crystal  system  method  remark  energy relative to the bulk rutile (P42/mnm) phase and free NH3 at 0 K [meV per cation]  energy of the crystal that it was cut from relative to the bulk rutile (P42/mnm) phase [meV per cation]
free-standing (100)-cut slab of Pbca TiO2 (brookite) containing 6 layers of metal atoms  indexed with a = 9.2 Å, b = 5.4 Å, c = 5.1 Å, coverage of 1 NH3 per 28 Å² on each surface  PBEsol on r2SCAN+rVV10 geometries  not checked against measurements; these methods wrongly put other TiO2 phases below rutile  25.3  -41.9